1. Ca3Mn2N4 (C2/m), spins ferromagnetic: PBEsol (remark: doubtful) lattice constant c 8.201 Å
2. WSiC2 (R3m), +0.8% uniaxial strain along [1-100]: r2SCAN lattice constant c 16.75 Å, density 8.382 g/cm³, mean distance to the nearest neighbour 1.932 Å, shortest distance from Si to its first shell of neighbours 1.872 Å, longest distance from Si to its first shell of neighbours 1.958 Å, mean transverse strain -0.197 %